First-principles data

Within r2SCAN+rVV10, Ce₂LaRb₃S₆ (C2/m, monoclinic) is found to have a magnetisation of 0.065 T. Within r2SCAN+rVV10, AuCeRbS₃ (Cmcm, orthorhombic) is found to have an energy above hull of 5 meV/atom, a cohesive energy of 4.51 eV/atom, a density of 5.59 g/cm³ and a formation energy with spin-orbit coupling of -1.478 eV/atom. Sn₅P₆O₂₄ (R-3, rhombohedral) was studied in r2SCAN shifted to the HSE06 gap, where its refractive index at long wavelengths equals 1.69, its electronic permittivity equals 2.86, its refractive index at 589 nm equals 1.71, its birefringence at long wavelengths equals 0.022, its birefringence at 589 nm equals 0.022 and its Abbe number equals 47. Within r²SCAN, Zn₁₆RhLa₂ (R3m, rhombohedral) is found to have an elastic constant (C11) of 156 GPa, an elastic constant (C12) of 63.4 GPa, an elastic constant (C13) of 55.8 GPa, an elastic constant (C33) of 150 GPa, an elastic constant (C44) of 42.0 GPa and an elastic constant (C14) of -2.3 GPa. Within r²SCAN, SnBi₂CaO₈ (Cmmm, orthorhombic) is found to have a mean Bader charge (Ca) of 1.61 e, a mean Bader charge (Bi) of 2.62 e, a mean Bader charge (Sn) of 2.61 e and a mean Bader charge (O) of -1.18 e. SrPd3Be2 (P6/mmm) was studied in r²SCAN, where its quadrupole coupling size (Pd) equals 197 MHz, its highest NQR line (Pd) equals 58.7 MHz, its field gradient Vzz (Be) equals -0.34 ×10²¹ V/m², its field gradient's asymmetry (Be) equals 0.00, its quadrupole coupling size (Be) equals 0.436 MHz and its highest NQR line (Be) equals 0.218 MHz. Pu₂CuKTe₄ (Cmcm, orthorhombic) was studied in r2SCAN+rVV10, where its electrons per atom (filled shells, K 3p) equals 6.0, its band centre from the valence band top (filled shells, K 3p) equals -14.26 eV, its electrons per atom (filled shells, Cu 3d) equals 9.8, its band centre from the valence band top (filled shells, Cu 3d) equals -2.27 eV, its electrons per atom (filled shells, Pu 6d) equals 2.2 and its electrons per atom (filled shells, Pu 5f) equals 5.4. Within r2SCAN+U+rVV10, FePtCl₆·6H₂O (P-1, triclinic) is found to have a net magnetic moment of 0.15 μB per atom. Ca2RhCuIn (Imm2) was studied in r²SCAN, where its width of hyperbolic range equals 0.00 eV and its mean interband ε2 from 800 to 2500 nm equals 23. Sn₆GaSr₂ (Amm2, orthorhombic) was studied in r²SCAN, where its unscreened plasma energy of free electrons equals 4.18 eV, its least unscreened plasma energy over polarisations equals 2.24 eV, its lowest plasmon equals 12.39 eV, its plasmonic quality −ε1/ε2 at 633 nm equals 0.21, its sunlight absorbed by an opaque piece equals 33 % and its daylight through a 10 nm film equals 23 %. CaAu8In2 (C2/m) was studied in r²SCAN, where its colour CIELAB (L*) equals 90, its colour CIELAB (a*) equals -1, its colour CIELAB (b*) equals 4 and its colour CIELAB (C*) equals 4. Within r2SCAN+rVV10, ZnGdCsTeSe₂ (Cmcm, orthorhombic) is found to have a mean spins with what they induce (Gd) of 7 μB. Within r²SCAN, Zr2WZn (P4/mmm) is found to have a mean Bader charge (Zr) of 1.19 e, a mean Bader charge (W) of -1.41 e and a mean Bader charge (Zn) of -0.98 e. Within r²SCAN, Ti₂RhSr₃O₉ (P-3m1, trigonal) is found to have an absorption of a small sphere in water (400 to 700 nm) of 4.7 μm²/μm³ and an absorption of a small sphere in water (700 to 1350 nm) of 0.89 μm²/μm³. FeMnSi₂ (P4/mmm, tetragonal) was studied in r²SCAN, where its elastic constant (C11) equals 374 GPa, its elastic constant (C12) equals 139 GPa, its elastic constant (C13) equals 181 GPa, its elastic constant (C33) equals 432 GPa, its elastic constant (C44) equals 114 GPa and its elastic constant (C66) equals 125 GPa. Within r²SCAN, Zn₂NaBO₄ (I-42m, tetragonal) is found to have a nearest neighbours (B–O) of 1.49 Å, a nearest neighbours (Zn–O) of 1.97 Å and a nearest neighbours (Na–O) of 2.30 Å.